Calculated properties

GeIrSc [Pnma] by r²SCAN+rVV10 -> net magnetization 0.00 Bohr magnetons per atom
Br₂InOSc [Cmcm] by r²SCAN+rVV10 -> net magnetization 0.00 Bohr magnetons per atom
CuF₂K [I4̄2m] by DFT-r2SCAN -> net magnetization 0.00 Bohr magnetons per atom
Bi₂STe₂ [R3̄m] by HSE06+D3 -> net magnetization 0.00 Bohr magnetons per atom
rock-salt tin selenide [Fm3̄m] by vdW-DF-cx -> net magnetization 0.00 Bohr magnetons per atom
N₃NaNi₃Sr₂ [Pmmm] by r²SCAN+rVV10 -> net magnetization 0.00 Bohr magnetons per atom
AgBiNa₂ [Cmcm] by r²SCAN+rVV10 -> net magnetization 0.00 Bohr magnetons per atom
AlBSc₃ [Pm3̄m] by DFT-PBEsol -> net magnetization 0.00 Bohr magnetons per atom
CdN₃O₆Rb [C2] by DFT-r2SCAN -> net magnetization 0.00 Bohr magnetons per atom
Bi₂O₃Pb₃ [P2₁/m] by r²SCAN+rVV10 -> net magnetization 0.00 Bohr magnetons per atom
BaOP₂Ti₂ [P4/mmm] by DFT-PBEsol -> net magnetization 0.00 Bohr magnetons per atom
B₂BaO₆Si [R3̄] by DFT-r2SCAN -> net magnetization 0.00 Bohr magnetons per atom